## As2CuFeO6 (R3)
HSEsol results
remark: doubtful: the cells may be in different spin or electronic states, so their differences needn't come from the stated change
calculated bandgap energy: 0.45 eV

## trigonal CaLaPd<sub>2</sub>As<sub>2</sub> (P-3m1), (11-20) surface plane, 4.3 Å thick film
HSE06 hybrid DFT results
calculated bandgap energy: 0.00 eV

## monoclinic AgCl<sub>4</sub> (C2/m)
DFT-LDA results
calculated bandgap energy: 0.00 eV

## IrAuSn4 (P4/mmm), (101) surface, 7.5 Å film
HSE06 hybrid DFT results
calculated bandgap energy: 0.00 eV

## wurtzite-derived Mg<sub>2</sub>SbN<sub>3</sub>, (110) surface plane, 15.4 Å thick film
HISS+SOC results
calculated bandgap energy: 3.08 eV

## orthorhombic Nb<sub>8</sub>Sn<sub>3</sub>AuC<sub>4</sub> (Imm2)
HSE06 hybrid DFT results
calculated bandgap energy: 0.00 eV

## tetragonal ordered Mg<sub>0.5</sub>Zn<sub>0.5</sub>Hf<sub>0.5</sub>Zr<sub>0.5</sub> (P4mm), (110) surface plane, 6.5 Å thick film
r²SCAN+SOC results
calculated bandgap energy: 0.00 eV

## tetragonal La<sub>2</sub>Ni<sub>2</sub>O<sub>5</sub> (P4<sub>2</sub>/m), (101) surface plane, 8.3 Å thick film
r2SCAN meta-GGA results
remark: doubtful: the cell isn't fully relaxed
calculated bandgap energy: 0.70 eV

## hexagonal TaW<sub>2</sub>MoP<sub>4</sub> (P-6m2), (11-20) surface plane, 6.5 Å thick film
HSE06 hybrid DFT results
calculated bandgap energy: 0.00 eV

## Ba5Zn4Ga (P4/mmm), (110) surface, 11.3 Å film
HSE06 hybrid DFT results
calculated bandgap energy: 0.00 eV

## trigonal Ba<sub>3</sub>TaNbCrO<sub>9</sub> (P3m1)
OFR2 results
calculated bandgap energy: 0.00 eV

## tetragonal Pt<sub>3</sub>Ni (I4/mmm), (100) surface plane, 3.8 Å thick film
HSE06 hybrid DFT results
calculated bandgap energy: 0.00 eV

## AuGaSe2 (I-42m), (101) surface, 15.4 Å film
WC results
calculated bandgap energy: 1.36 eV

## ScInO (R-3m)
GAM results
calculated bandgap energy: 0.00 eV

## Cs2BaI4 (C2/m), (001) surface, 9.3 Å film
HSE06 hybrid DFT results
calculated bandgap energy: 4.40 eV

## hexagonal Ti<sub>4</sub>GaC<sub>2</sub>S (P-6m2), (11-20) surface plane, 7.8 Å thick film
HSE06 hybrid DFT results
calculated bandgap energy: 0.00 eV